[PBEsol+DMFT] S2 Ta1 Te2 Zr1 (#156), tantalum-site niobium (Nb_Ta), 1 in 4: max. long-lived d moment (PM state) = 0.477 μ_B, max. instantaneous d moment = 1.802 μ_B
[GGA-PBEsol] Hf2FeIr (Fm-3m): density of electronic states g(E) within roughly 0.4 eV on either side of the Fermi level = 0.565 states/eV per atom, spin polarisation near the Fermi level = 38.93 %, largest single-site spin moment (m_max) = 1.244 μ_B
[PET-MAD-S 1.6 (machine-learned potential)] Pd8 Rh1 (#139), neutral hydrogen interstitial (Hᵢ), 27-atom cell, Rh-rich: defect formation energy = 0.13 eV
[r2SCAN meta-GGA] (112̄0)-oriented delafossite ScCuO₂ surface (#166), 4.8 Å film: surface energy = 1.31 J/m2